DFT results

| Formula | Method | Remark | Result |
|---|---|---|---|
| Pnma CuSbS2(001) on P21/c TaON(111) | r2SCAN+rVV10 | - | interfacial work of separation 0.767 J/m2; minimum interfacial distance 2.15 angstrom; interface dipole potential -0.661 eV |
| film of R-3m TlErS2(0001) on P21/c La2SiO5(100) | r2SCAN+rVV10 | - | interfacial work of separation 0.363 J/m2; minimum interfacial distance 2.82 angstrom; interface dipole potential 0.997 eV |
| film of F-43m GaAs(110) on I4/mmm Bi2O2Se(103) | r2SCAN+rVV10 | - | interfacial work of separation 0.783 J/m2; minimum interfacial distance 1.84 angstrom; interface dipole potential 0.724 eV |
| film of Cmcm TaB(001) on Fm-3m SrTe(100), lattice match 2 | r2SCAN+rVV10 | this method failed a lab check: work of separation | interfacial work of separation 0.960 J/m2 |
| film of I41/amd Zr9S2(001) on Fm-3m Cu(100) | r2SCAN+rVV10 | - | interfacial work of separation 3.44 J/m2; minimum interfacial distance 2.55 angstrom; contact potential difference Φ(film) − Φ(substrate) -0.994 eV |
| film of I-42d AgAlTe2(110) on F-43m CdSe(110) | r2SCAN+rVV10 | - | interfacial work of separation 0.867 J/m2; minimum interfacial distance 2.42 angstrom; interface dipole potential -0.00177 eV |
| film of Immm Nb3B4(101) on I4/mmm In(001) | r2SCAN+rVV10 | - | interfacial work of separation 2.47 J/m2; minimum interfacial distance 2.41 angstrom; contact potential difference Φ(film) − Φ(substrate) -0.00866 eV |
| film of C2/c ZnSiO3(110) on P63mc ZnO(10-10) | r2SCAN+rVV10 | - | interfacial work of separation 1.22 J/m2; minimum interfacial distance 1.91 angstrom; interface dipole potential 0.559 eV |
| P42/mnm MgH2(110) on P-421m BaSe3(100) | r2SCAN+rVV10 | - | interfacial work of separation 0.588 J/m2; minimum interfacial distance 1.51 angstrom; interface dipole potential -0.417 eV |
| film of Pa-3 ZnSe2(100) on P42/mnm NiF2(110) | r2SCAN+rVV10 | - | interfacial work of separation 0.660 J/m2; minimum interfacial distance 2.21 angstrom; interface dipole potential -1.26 eV |
| P63/mmc BN(0001) on R-3m KErTe2(0001), fit 2 | r2SCAN+rVV10 | - | interfacial work of separation 0.205 J/m2; minimum interfacial distance 3.29 angstrom; interface dipole potential 0.0696 eV |
| film of I4/mmm Gd2BiO2(001) on P63/mmc C(0001), lattice match 2 | r2SCAN+rVV10 | - | interfacial work of separation 1.44 J/m2; minimum interfacial distance 2.57 angstrom; contact potential difference Φ(film) − Φ(substrate) -0.456 eV |
| film of P-3m1 ZrTe2(0001) on Pm-3m CsPbCl3(100) | r2SCAN+rVV10 | this method failed a lab check: work of separation | interfacial work of separation 0.255 J/m2 |
| P-3m1 CaZn2As2(0001) on F-43m InP(111)A, fit 2 | r2SCAN+rVV10 | - | interfacial work of separation 1.01 J/m2; minimum interfacial distance 2.51 angstrom; interface dipole potential 0.514 eV |
| Fm-3m Ag(111) on P63/mmc MoS2(0001), fit 2 | r2SCAN+rVV10 | this method failed a lab check: work of separation | interfacial work of separation 0.753 J/m2 |
| film of P-3m1 HfSe2(0001) on R-3m KDyS2(10-14) | r2SCAN+rVV10 | - | interfacial work of separation 0.308 J/m2; minimum interfacial distance 3.23 angstrom; interface dipole potential 0.326 eV |